Q: What does r2SCAN molecular dynamics give for a struck W lattice atom in tungsten diselenide (2H polytype, 6-fold Se-coordinated, 150-atom supercell at 0 K, r2SCAN+rVV10 lattice constants, recoil ~3° off a bond axis, pointing towards that neighbour, 3° from the nearest bond direction, 131° from the c axis, impact parameter 0.1 Å to the Se atom 2.5 Å ahead, single trajectory at a 17.2 eV recoil)?
A: The time of the highest potential energy is 111.9 fs, the distance of the struck atom from its site (at the highest potential energy) is 1.60 Å, the closest Se-Se approach in the cell is 2.12 Å, the closest Se-W approach in the cell is 1.90 Å and the closest W-W approach in the cell is 2.49 Å.